- wurtzite GaN (space group P63mc), interstitial Co, charge +1, spin 1, about C3v symmetry, nucleus: N with 4 Ga at 1.94 to 2.06 Å and 1 Co at 2.13 Å, 2.13 Å from the atom with the most spin, mean of 3 alike: hybrid DFT (HSE06) ¹⁴N principal hyperfine coupling constant (smallest in magnitude) 4.97 MHz, nitrogen-14 hyperfine interaction tensor eigenvalue with the middle absolute value 5.23 MHz, ¹⁴N HFC tensor principal value of greatest magnitude 7.70 MHz, core spin-polarisation contribution to the ¹⁴N Fermi contact term -0.09 MHz
- monolayer ZrSe2 on monolayer GaSe in parallel alignment, on sliding from AbbA BcA to AbbA CaB registry, sites lettered from the bottom, anions in capitals, strained to a common lattice: HSE06-D3(BJ) on r²SCAN+rVV10 geometries (remark: not checked against measurements) change in the electrostatic potential step (top vacuum minus bottom vacuum) 79.6 mV, reversible 2D polarisation P⊥ (half the absolute change in perpendicular dipole moment per unit area) 0.352 pC/m
- free-standing ZrO2 slab (parent phase: tetragonal P42/nmc, orientation: (112), cation layers: 3), indexed on a 3.6 × 3.6 × 5.2 Å cell, bare, held to its symmetry: one-shot HSE06 on r²SCAN+rVV10 orbitals and geometries (remark: not checked against measurements; keeps its phase only while its symmetry is held; the k-mesh can miss a band edge) bulk-referenced electron affinity (average of the two surfaces) 1.41 eV
- NEtMe2 adsorbed on α-cristobalite SiO2(101) with 4.9 single silanols per nm², coverage 0.61 per nm², intact: r²SCAN+rVV10 Bader charge on the adsorbate (net, positive for electron loss) 0.12 e, change in vacuum level on adsorption -0.52 eV
- (111)-oriented germanium in which every top surface atom carries one H atom, etch step (*Ge)2GeF2 + HF(g) + NH3(g) → (*Ge)GeF3 + *GeH + NH3(g) (HF breaking the Ge-Ge back bond, with NH3 as the proton's relay; once the site has reacted with 1 HF), 1.25 nm² cell: r²SCAN+rVV10 (remark: not checked against measurements) ΔE_ads of the co-adsorbed reactant pair (negative if favorable) -1.12 eV, ΔE (separated reactants → separated products) -0.09 eV, final-state energy relative to the separated reactants (products still adsorbed) -0.40 eV, desorption energy E_des of the volatile product 0.31 eV
- bare Cu(111), reaction RuCp2 → C10H9Ru* + H* (by C-H scission; RuCp2 = bis(cyclopentadienyl)ruthenium) at a full inhibitor layer of ethanol (bound by EtOH → C2H5O* + ½ H2; 4.7 per nm²), less one molecule per cell,, 1.48 nm² cell, gas at 10 Pa: transition-state theory on r²SCAN+rVV10 (remark: not checked against measurements; an unconfirmed saddle; assumes that the H is carried off; the inhibitors move aside, over an unknown barrier; with estimated vibrations) common logarithm of the net per-site reaction rate in s⁻¹ at 150 °C, competition from other reactions ignored -9.9, common logarithm of the net per-site reaction rate in s⁻¹ at 250 °C, competition from other reactions ignored -8.0, common logarithm of the net per-site reaction rate in s⁻¹ at 350 °C, competition from other reactions ignored -6.6
- monoclinic HZO (space group Pc, No. 7), O-Si pair (O_i–Si_Hf), an ordered alloy, in its lowest form at each charge: hybrid DFT (HSE06) (remark: not checked against measurements) lowest principal value of the force dipole tensor at defect charge q = +2, Fermi level at the top of the valence band (positive when it dilates the crystal) 3.5 eV, intermediate principal value of the elastic dipole tensor (positive = expansive) for charge state +2, Fermi level at the VBM 12.9 eV, highest elastic dipole principal value for the defect with charge +2, Fermi level at the top of the valence band (expansion positive) 19.0 eV
- Ta at the Σ13 (431)[-111] symmetric tilt grain boundary in bcc Mo, substituting for Mo 1.7 Å from the boundary plane, one solute atom per 1.01 nm²: DFT (r2SCAN) (remark: this method missed its lab check) energy of the segregated solute minus that of the solute on a substitutional site in bulk Mo 0.21 eV